1. NbZrSb (space group No. 62): r2SCAN mean Bader basin volume (Zr) 16.6 Å³, mean Bader basin volume (Nb) 19.0 Å³, mean Bader basin volume (Sb) 27.3 Å³
2. Ni4Li3Ge4 (space group No. 217): r2SCAN mean Bader basin volume (Li) 4.1 Å³, mean Bader basin volume (Ni) 16.0 Å³, mean Bader basin volume (Ge) 24.4 Å³
3. V13Cr3 (space group Amm2): r2SCAN mean Bader basin volume (V) 12.8 Å³, mean Bader basin volume (Cr) 14.3 Å³
4. AlAu2EuSi (space group No. 129): r2SCAN mean Bader basin volume (Eu) 19.1 Å³, mean Bader basin volume (Au) 27.7 Å³, mean Bader basin volume (Al) 9.0 Å³, mean Bader basin volume (Si) 15.5 Å³